{"compound": "nickel monoaluminide (NiAl)", "space_group": "Pm3̄m, #221", "system": "P bound to the Al vacancy, P adjacent to 8 Ni and 6 Al", "method": "r2SCAN", "closest P-Ni contact [Å]": 2.35, "closest P-Al contact [Å]": 2.93, "d(P–V_Al) with the vacancy at the nearest ideal Al site [Å]": 0.00}